Simulation summary

When amorphous CaO-doped SiO₂ (20 mol% CaO) is calculated with r2SCAN+rVV10 (remark: a learned potential made the glass), the density is 2.429 g/cm³, the Young's modulus is 61.334 GPa, the mean coordination of the cations is 4.379, the mean bond length is 1.832 Å and the formation energy is -3.042 eV/atom.
When amorphous Si₀.₇₅Zr₀.₂₅O₀.₆₉N₀.₈₈ is calculated with r2SCAN+rVV10 (remark: a learned potential made the glass), the density is 3.528 g/cm³, the Young's modulus is 150.445 GPa, the mean coordination of the cations is 4.433, the mean bond length is 1.851 Å and the formation energy is -1.989 eV/atom.